DFT results

| Crystal | Space group | Case | Method | Result |
|---|---|---|---|---|
| In$_3$N$_8$Sc$_5$ | P4mm | sulfur on the nitrogen site (site 8 of 8), dopant: S, 12.5% | LDA | computed HOMO-LUMO energy gap ΔE$_{HL}$ 0.000 eV |
| LaMn3Ge2 | P63/mmc | - | r2SCAN+rVV10 | DOS near E$_F$ (about ±0.4 eV) 0.832 states/eV per atom; spin polarization around the Fermi energy -45.83 %; largest single-site spin moment (m$_{max}$) 3.758 μ_B |
| Ge$_2$Nb$_2$ScY | P4mm | - | r2SCAN-L | DOS near E$_F$ (about ±0.4 eV) 0.781 states/eV per atom |
| Sr2Pd6Cu3Ag | P-6m2 | - | r²SCAN | mean atomic volume 18.1 Å^3/atom |